First-principles data

Task: estimate the r2SCAN+U result for a neutral vacant oxygen site (Vac_{O}) in W(AsO3)(AsO4) in P213 (μ_O at the O-rich limit).
Answer: formation enthalpy 0.61 eV

Task: estimate the r²SCAN result for a neutral vacant gallium site (Va_{Ga}) in Ca3Ga2V3O12 in Ia-3d (μ_Ga at the Ga-rich limit).
Answer: formation enthalpy 1.57 eV

Task: estimate the r²SCAN result for a neutral vacant oxygen site (Vac_{O}) in Ba3Sc2Cr2As2O5 in I4/mmm (μ_O at the O-rich limit).
Answer: formation enthalpy 5.17 eV

Task: estimate the r²SCAN result for a neutral vacant nitrogen site (Vac_{N}) in ThCN in C2/m (μ_N at the N-rich limit).
Answer: formation enthalpy 3.53 eV